Within hybrid DFT (HSE06), the C_i–Sn_Si center in diamond cubic Si (net magnetization 0 μB (q = 0), 1 μB (q = -1)) (remark: such values missed their lab check) is found to have an emission bandwidth at 0 K for hole capture by a center of charge -1 of 0.12 eV.